DFT results

Calculations on CuAs2O6 in C2/m with r2SCAN+U yield a field gradient Vzz (Cu) of 25.9 ×10²¹ V/m², a field gradient's asymmetry (Cu) of 0.09, a quadrupole coupling size (Cu) of 138 MHz, a highest NQR line (Cu) of 68.9 MHz, a field gradient Vzz (As) of -3.08 ×10²¹ V/m² and a field gradient's asymmetry (As) of 0.62.